Calculated properties

* MnPdNiAl (P4mm), (1 1 0) face, 8.3 Å thick film: DFT-PBEsol (remark: doubtful: it includes the strain energy of another functional's geometry) surface energy per unit area 1.7 J/m^2
* ZrO2 (P42/nmc), V substituting for Zr, 1 in 8: DFT-PBE substitution energy E_sub 3.9 eV
* BiSbTe3 (R3m), two-dimensional crystal, number of layers: 2: PBE+D3(BJ) cleavage energy 0.5 J/m^2
* ZrNbS3Te (P3m1), scandium atom occupying a zirconium lattice site, 1-in-4 replacement: PBE+D3(BJ) DOS within ~0.4 eV of EF 0.653 states/eV per atom
* TiSiC2 (P6_3mc), (11-20) face, 4.8 Å thick film: DFT-PBE (remark: doubtful: the gap is so narrow that the bands may be crossed or inverted) calculated Eg 0.1 eV
* LuNi2B2C (I4/mmm), (100) surface, 6.9 Å film: DFT-r2SCAN (remark: doubtful: it includes the strain energy of another functional's geometry) surface energy per unit area 2.5 J/m^2
* ordered W0.6Mo0.4 (I4/mmm), (1 1 0) face, 8.9 Å thick film: DFT-PBE workfunction 4.4 eV
* GaAlO3 (R3c): DFT-PBE (remark: doubtful: it includes the strain energy of another functional's geometry) heat of formation -2.4 eV/atom
* Hf2CN (R-3m), boron atom occupying a carbon lattice site, 1-in-7 replacement: DFT-PBEsol DOS within ~0.4 eV of EF 0.222 states/eV per atom
* Ta3N5 (Cmcm), (0 0 1) face, 10.3 Å thick film: DFT-PBE mean NN distance 1.960 angstrom, height difference between the highest and lowest nuclei in the film 9.165 angstrom, shortest interatomic contact 1.859 angstrom
* ordered CoTa2.5Nb0.5S6 (P321): PET-OMat-S (machine-learned potential) heat of formation -1.0 eV/atom
* Li2MgMnPd4 (R-3m): DFT-r2SCAN DOS within ~0.4 eV of EF 0.219 states/eV per atom, spin polarization near the Fermi level -3.67 %, largest single-site spin moment (m_max) 4.104 μ_B
* ordered Hf0.5Zr0.5N (P-6m2), neutral nitrogen self-interstitial, relative to the pure elements, supercell of 36 atoms: PET-OMAD-S (machine-learned potential) formation energy 3.0 eV
* CrNb2CN2 (Imm2), (0 1 0) face, 8.6 Å thick film: DFT-PBEsol workfunction 3.5 eV
* ScZrGa2Ge2 (Amm2), neutral scandium antisite on the germanium site (next to 4 Ga, 2 Ge, 4 Sc and 2 Zr), relative to the pure elements, supercell of 36 atoms: DFT-PBEsol formation energy 0.5 eV
* Mn2P2As3Cl3 (P31m), two-dimensional crystal, layer count 1: DFT-PBEsol (remark: doubtful) workfunction 5.8 eV